Calculations on Rb2TeO2F4(101) (space group I4/m) (10.2 Å thick film) with r²SCAN+D4 yield a CBM depth below vacuum of 2.45 eV. Calculations on LuYS3(110) (space group Cmcm) (3.6 Å thick film) with PBEsol yield an ionization potential (IP) of 5.45 eV. With rVV10, we obtain for a two-dimensional crystal of SnW2S5Te (space group Cm) (1-layer slab) a calculated energy band gap of 0.19 eV. Calculations on Ag2NaAsO4 (space group I-42m) with HSE06 yield an electron effective mass of 0.37 m₀. Calculations on Rb2LiAlF6 (space group P-3m1) with PBEsol yield a calculated energy band gap of 7.03 eV. Calculations on neutral Va_Li in BaLiP (space group P63/mmc) (24-site supercell, all Δμ = 0 relative to the elemental phases) with LAK (remark: doubtful: it includes the strain energy of another functional's geometry) yield a defect formation enthalpy ΔH_f of 1.74 eV. Calculations on Ag substituting for Zr in ZrS3 (space group P21/m) (25% Ag) with rev-vdW-DF2 yield a calculated HOMO-LUMO energy gap ΔE_HL of 0.000 eV. Calculations on Al6NiFe5 (space group Cmmm) with MS-PBEl (remark: doubtful: it includes the strain energy of another functional's geometry) yield a formation energy of -0.38 eV atom⁻¹. Calculations on a neutral Ge vacancy (12-fold site) in Sc10Ge4N3 (space group I4/mmm) (34-atom cell) with LDA yield a density of states within about 0.4 eV of the Fermi energy of 0.708 states/eV per atom. Calculations on the (11-20) surface of Pt2AgB (space group R3m) (4.5 Å film) with PBEsol yield an electron work function of 5.04 eV. With TPSS, we obtain for AgRbH2Br4(010) (space group I222) (12.1 Å thick film) (remark: doubtful: it includes the strain energy of another functional's geometry) a specific surface energy of 0.00 J/m². Calculations on K substituting for Sr in CsSrF3 (space group Pm-3m) (1 in 8) with r²SCAN yield a substitution energy of 7.36 eV. With mTASK, we obtain for CdBr2 (space group P63mc) a calculated energy band gap of 5.16 eV. Experiment gives CdBr2 (R-3m) a band gap of 4.5 eV. With r²SCAN, we obtain for Ga3NbZr4 (space group I4/mcm) a density of states within about 0.4 eV of the Fermi energy of 0.910 states/eV per atom. With r²SCAN, we obtain for Zn_Mn in Cu4Au3Mn (space group Pmma) (sublattice concentration 1/4) a length of lattice vector a of 8.855 Å, a cell parameter along the b axis of 5.597 Å, a length of lattice vector c of 4.591 Å, an average nearest-neighbor distance at the 12-coordinate dopant site of 2.699 Å and an atomic volume change ΔΩ/Ω_0 of -0.283 %. With HSE06+D3, we obtain for Li2H8AsPC2O6 (space group P21) a cell volume per atom of 10.0 A^3/atom. With r²SCAN, we obtain for InAgSr3(001) (space group Cmcm) (5.6 Å thick film) a specific surface energy of 0.50 J/m². With PBEsol, we obtain for V substituting for Ti in MoSi2-type Ti2Pd (space group I4/mmm) (10% V) (remark: doubtful: the average over energy may be far from the value at the Fermi level itself, and can even change the other way) a density of states within about 0.4 eV of the Fermi energy of 0.872 states/eV per atom. Calculations on Li2Na2KRb3Te4 (space group Fmm2) with PET-OMat-S (machine-learned potential) yield an aggregate shear-wave velocity V_S of 1.599 km/s and a Debye temperature from elastic constants of 161.7 K. Calculations on LuB12(001) (space group Fm-3m) (3.7 Å thick film) with rev-vdW-DF2 yield an electron work function of 6.07 eV. Experimentally, LuB12 (phase not stated) has a work function of 4.3 eV (compact sample, effective value at 1900 K, thermionic emission). Calculations on Rh5Mg4Ge(110) (space group P4/mmm) (6.5 Å thick film) with r²SCAN yield a calculated energy band gap of 0.00 eV. With r²SCAN, we obtain for Si_As in Y4AsSb3 (space group Cmmm) (sublattice concentration 1/4) a length of lattice vector a of 8.672 Å, a cell parameter along the b axis of 12.24 Å, a length of lattice vector c of 4.316 Å, an average nearest-neighbor distance at the 6-coordinate dopant site of 2.964 Å and an atomic volume change ΔΩ/Ω_0 of 0.115 %. Calculations on Al6Sc2Y(10-10) (space group P6/mmm) (13.4 Å thick film) with r²SCAN yield a ⟨d_NN⟩ of 2.748 Å, a film thickness (nucleus to nucleus) of 11.56 Å and a shortest interatomic contact of 2.556 Å. Calculations on Sn2InNi8(001) (space group Immm) (16.4 Å thick film) with HISS yield a calculated energy band gap of 0.00 eV. Calculations on a two-dimensional crystal of PtS2 (space group P63mc) (1-layer slab) with r²SCAN+D3(BJ) yield an ionization potential (IP) of 6.64 eV. Calculations on Zn2CuY3(110) (space group P4/mmm) (9.8 Å thick film) with HSE06 yield a density of states within about 0.2 eV of the Fermi energy of 0.609 states/eV per atom. With r²SCAN, we obtain for neutral Va_Ta (next to 1 Co, 4 Mo and 3 Ru) in CoRuMo2Ta4 (space group R-3m) (32-atom simulation cell) a density of states within about 0.4 eV of the Fermi energy of 0.607 states/eV per atom, a spin polarization P close to the Fermi level of 4.45 %, a net spin magnetisation per cell of 3.45 Bohr magnetons and a largest atomic spin magnetic moment of 1.471 Bohr magnetons. With r²SCAN, we obtain for NiCoAl5 (space group P4/mmm) a density of states within about 0.4 eV of the Fermi energy of 0.329 states/eV per atom. With r²SCAN, we obtain for neutral Va_Zn (4-fold site) in GaZn3Cu4La2 (space group P-4m2) (30-site supercell, all Δμ = 0 relative to the elemental phases) a defect formation enthalpy ΔH_f of 1.04 eV. With HSE06, we obtain for a (11-20)-oriented film of Zn2MgP2 (thickness: approx. 8 Å, indexing: ordered cell, substitution: Be for outermost Zn) a calculated energy band gap of 1.92 eV. With HSE06, we obtain for neutral Li_As in BaLi2As2 (space group I4/mmm) (45-site supercell, all Δμ = 0 relative to the elemental phases) (remark: doubtful: it includes the strain energy of another functional's geometry) a defect formation enthalpy ΔH_f of 1.99 eV. With WC, we obtain for InSc2S4 (space group I41/amd) a density of states within about 0.4 eV of the Fermi energy of 0.389 states/eV per atom.